An atomically thin sheet of ordered Sn0.5Ge0.5Se was studied in HSEsol, where its calculated lowest direct bandgap equals 1.643 eV.

γ′-Fe4C was studied in PET-OMat-S (machine-learned potential), where its bulk modulus K equals 200 GPa.